DFT results

According to PBE, A7 antimony (biaxial ε∥ = -2.4%, (0001) plane) has a mean carrier speed at the Fermi energy of 6.898 10⁵ m/s.
According to r2SCAN+D3(BJ), orthorhombic bismuth (Pmma) (input structure in space group P2/m) has a mean carrier speed at the Fermi energy of 16.00 10⁵ m/s.
At the PW91 level, tetragonal TiMoAl2 (P4/mmm) (remark: doubtful) shows a mean carrier speed at the Fermi energy of 2.964 10⁵ m/s.
At the LDA level, rock-salt ZnS (Fm-3m) shows a mean carrier speed at the Fermi energy of 4.045 10⁵ m/s.
According to LDA, trigonal SnBiBr (P3m1) has a mean carrier speed at the Fermi energy of 3.580 10⁵ m/s.
According to AM05, trigonal PbSiCSn (P3m1) (remark: doubtful) has a mean carrier speed at the Fermi energy of 7.269 10⁵ m/s.
According to r2SCAN, hexagonal tantalum nitride (P6_3/mmc) (with the lattice vectors of HfN) (remark: doubtful) has a mean carrier speed at the Fermi energy of 5.063 10⁵ m/s.
At the PBEsol level, monoclinic selenium (C2/m) shows a mean carrier speed at the Fermi energy of 5.963 10⁵ m/s.
At the PBEsol level, trigonal NiAl2 (P-3m1) (remark: doubtful) shows a mean carrier speed at the Fermi energy of 5.833 10⁵ m/s.
According to PBE, L12 trinickel silicide has a mean carrier speed at the Fermi energy of 1.603 10⁵ m/s.
At the LDA level, rhombohedral IrAl3 (R-3m) (uniaxially strained by -0.8% along [1-100]) (remark: doubtful) shows a mean carrier speed at the Fermi energy of 6.375 10⁵ m/s.
According to PBE, rhombohedral MgGePSb (R3m) (remark: doubtful) has a mean carrier speed at the Fermi energy of 3.302 10⁵ m/s.